{"formula": "ordered W0.5Mo0.5N", "sg": "Amm2", "xc": "DFT-PBEsol", "remark": "doubtful: it includes the strain energy of another functional's geometry", "energy relative to the P-6m2 ordering with 25% unlike pairs [meV/atom]": 4.371}
{"formula": "TiSnO4", "sg": "R-3m", "xc": "rigid-ion Morse (force field)", "remark": "doubtful: it relaxed to a cell whose proportions differ from the given one's by over 8%", "average volume per atom [Å³/atom]": 10.4}
{"formula": "CuBiTe2", "sg": "R3m", "xc": "DFT (LDA)", "wavenumber of the lowest-lying optical phonon at the Brillouin zone centre (negative if imaginary) [cm-1]": 15.12}
{"formula": "CaSnCuO3", "sg": "P4mm", "xc": "MACE-MPA-0 (machine-learned potential)", "remark": "doubtful: it includes the strain energy of another functional's geometry", "ΔHf [eV per atom]": -1.59}